Formula; Symmetry; System; Method; Result
Si; Fd-3m; N on Si's site at the 90° Shockley partial, Burgers vector 1/6⟨112⟩, line along ⟨110⟩, glide plane (111), core structure: glide set, with the double-period reconstruction, one defect per 15.4 Å of line; r²SCAN; "nearest-neighbor distance of N in bulk, q = 0 1.84 Å; Löwdin charge of N in the bulk, charge state 0 -0.86 e; local magnetic moment of N in the bulk host, charge state 0 (Hirshfeld partitioning) 0.07 μB; defect-induced volume change upon relaxation in the bulk, charge 0 -18.7 Å3"
iron (Fe); Im-3m, #229; interstitial N at the 1/2⟨111⟩ screw dislocation, Burgers vector 1/2⟨111⟩, line along ⟨111⟩, one defect per 7.4 Å of line; RPBE; "nearest-neighbor distance of N in the bulk 1.77 Å; Löwdin charge of N in the bulk -0.88 e"